Calculated properties

Zr₄ReZn₃ (P4/mmm) by r2SCAN -> wavelength (dip in reflectance) 740 nm, reflectance (dip in reflectance) 49 %
BaNi4P2 (R-3m) by r2SCAN -> wavelength (dip in reflectance) 450 nm, reflectance (dip in reflectance) 38 %
Sr₂ZnGeSi₂ (P6₃/mmc) by r2SCAN -> wavelength (dip in reflectance) 450 nm, reflectance (dip in reflectance) 35 %
Y3RuIr2In2Sn (Amm2) by r2SCAN -> wavelength (dip in reflectance) 540 nm, reflectance (dip in reflectance) 44 %